DFT results

compound, symmetry, system, theory, result
FeMn(010) surface, "Pnma, no. 62", non-spin-polarized, PBEsol, workfunction 5.11 eV
Au6LiSn9, "P3m1, no. 156", -, r²SCAN, G 13 GPa; Young's modulus E 37 GPa